We ran HSE06 on Nb at the Mg position (Nb_Mg) in normal spinel MgAl2O4 and found that its d_NN(Nb–O) at q = +3 is 1.83 Å, its displacement of Nb from the lattice site in charge state +3 is 0.00 Å, its d_NN(Nb–O) at q = +2 is 1.91 Å, its displacement of Nb from the lattice site in charge state +2 is 0.01 Å, its d_NN(Nb–O) at q = +1 is 2.00 Å and its displacement of Nb from the lattice site in charge state +1 is 0.01 Å.

When paired Nb_W and O_Se substitutionals at adjacent sites in free-standing monolayer 2H-WSe2 is calculated with HSE06 (remark: such sites, shapes and spins missed their lab check), the minimum Nb–O distance for defect charge 0 is 2.04 Å, the Bader charge of the Nb atom in charge state 0 is 1.67 e, the minimum O–Nb distance for defect charge 0 is 2.04 Å, the Bader charge of the O atom in charge state 0 is -1.18 e, the overall spin moment when the charge is -1 is 0.0 μB and the minimum Nb–O distance for defect charge -1 is 2.09 Å.